Simulation summary

| Compound | Space group | System | Method | Remark | Formation energy per atom [eV per atom] | measured |
|---|---|---|---|---|---|---|
| HfTaTi2Si4 | Pmm2 | - | PBE | - | -0.42 | - |
| Co₂Pt₅NiSi₈ (cobalt platinum nickel silicide) | Cm | - | MACE-MPA-0 (machine-learned potential) | - | -0.64 | - |
| CaCu2S2 | I4/mmm | - | r2SCAN | - | -1.01 | - |
| Ta₂O₅ (tantalum oxide) | Pmmn | - | PBEsol | doubtful: it includes the strain energy of another functional's geometry | -2.90 | Ta2O5 (β): formation enthalpy = -489 kcal/mol (powder, 298.15 K, combustion bomb calorimetry) |
| ordered In₀.₅Ga₀.₅Te | R3m | - | PBEsol+D3(BJ) | - | -0.23 | - |
| Mn-Fe-Co compound MnFeCo₆ | P4/mmm | - | PBE | - | 0.05 | - |
| Nb2S5 | C2/m | - | PBE | doubtful: it includes the strain energy of another functional's geometry | -0.63 | - |
| Mn₂Al₂PbGe (manganese aluminum lead germanide) | P4mm | - | PW91 | doubtful: it includes the strain energy of another functional's geometry | 0.07 | - |
| GaTaN2O | C2/m | - | MACE-MPA-0 (machine-learned potential) | - | -1.10 | - |
| BiSbSe2Te | R3m | - | LDA | - | -0.20 | - |
| laffittite (AgAsHgS₃) | - | - | LDA | - | -0.24 | - |
| AlWN2 | P63/mmc | - | WC | doubtful: it includes the strain energy of another functional's geometry | -0.89 | - |
| InBiSTe2 | - | sheet | PBE | doubtful: it includes the strain energy of another functional's geometry | -0.23 | - |
| Ta4VCN4 | Cm | - | r2SCAN | - | -1.13 | - |
| Mn-Ni-Au-Pb compound Mn₂NiAuPb₂ | R3m | - | PBE | - | 0.17 | - |
| CuYS₂ (copper yttrium sulfide) | I4̄2d | - | PET-MAD-S 1.6 (machine-learned potential) | - | -1.42 | - |